Simulation summary

r²SCAN+rVV10 gives Cr2TaSe6 (C2/m, No. 12) an E_exfol of 20.7 meV Å⁻², an energy of exfoliation of 74 meV/atom, an exfoliation energy relative to a lower-energy bulk stacking of 23.3 meV Å⁻², a monolayer DOS at E_F of 0.29 per eV per atom and a monolayer work function of 5.82 eV. r²SCAN+rVV10 predicts that PbS (lead(II) sulfide) (I4/mmm, No. 139) has an E_exfol of 15.7 meV Å⁻², an energy of exfoliation of 69 meV/atom, an exfoliation energy relative to a lower-energy bulk stacking of 28.8 meV Å⁻² and a single-layer ionization energy (IE) of 4.61 eV.